First-principles data

According to DFT-r2SCAN, SrO2 (space group Cmmm) has a net spin moment of 0.00 μB/atom. At the r²SCAN+rVV10 level, AlNiS4Sc (space group Imma, No. 74) shows an atomic volume of 18.6 Å^3/atom. At the DFT-r2SCAN level, FeGeHO4 (space group Cc, No. 9) shows a volumetric mass density of 5.25 g cm⁻³, an E_hull (compound itself excluded from the hull) of 59 meV atom⁻¹ and a cohesive energy (E_coh) of 4.72 eV per atom. At the DFT-r2SCAN level, MnO4Sr3 (space group Pmmm, No. 47) shows an E_form of -2.74 eV per atom. According to DFT-r2SCAN, trinickel silicide (space group Pm-3m, No. 221) has a net spin moment of 0.00 μB/atom. According to r²SCAN+U, CuZnNiO3 (space group P-1) has a volumetric mass density of 6.69 g cm⁻³ and an E_hull (compound itself excluded from the hull) of 63 meV atom⁻¹. At the DFT-r2SCAN level, C2Mo7 (space group Cmcm, No. 63) shows a net spin moment of 0.00 μB/atom. According to DFT-r2SCAN, BaN3NbSn (space group P4/nmm, No. 129) has a calculated E_gap of 0.60 eV. According to r²SCAN+rVV10, Al4As2Se3 (space group Pnma, No. 62) has an E_form of -0.79 eV per atom. According to DFT-r2SCAN, B4Ir9Mn3 (space group R3m, No. 160) has an atomic volume of 12.4 Å^3/atom. At the PET-MAD, harmonic, on a structure that the potential relaxed and DFT didn't level, CaMgO5Rh2 (space group P2/m, No. 10) shows a lowest Γ-point optical phonon frequency from a machine-learned potential (negative if imaginary) of 78 cm⁻¹, a maximum phonon frequency at Γ from a machine-learned interatomic potential (no NAC) of 611 cm⁻¹, a minimum phonon frequency over cell-doubling q-points with a machine-learned interatomic potential (negative values denote imaginary frequencies) of 48 cm⁻¹, a frequency of the most unstable phonon mode with a machine-learned interatomic potential (negative, or 0 if all modes are stable) of 0 cm⁻¹, an upper limit of the phonon spectrum predicted by an ML potential of 647 cm⁻¹ and an average vibrational frequency calculated with a machine-learned force field of 377 cm⁻¹. According to r²SCAN+DMFT at 600 K with a fixed double counting, Fe4Ir6Sn8Ta7Ti (space group Pmm2, No. 25) has a magnetic-ion PDOS normalized to the total DOS at the poorer DMFT gap edge (0 when the gap is absent or determined by a wide band) of 0.00 %. At the DFT-r2SCAN level, the (100) face of ZnGe2(NH3)2(CH3)2S4 (space group I212121, No. 24) shows an E_vac − E_VBM of 5.49 eV. At the r²SCAN+rVV10 level, the (105) surface of In2Ge2Te (space group I41/amd) shows a surface energy γ of 0.67 J m⁻². At the r²SCAN+rVV10 level, Ta2WO7 (space group P21/c) shows an E_form of -2.82 eV per atom. At the r²SCAN+rVV10 level, BiGaO3 (space group Pc, No. 7) shows an E_form of -1.73 eV per atom.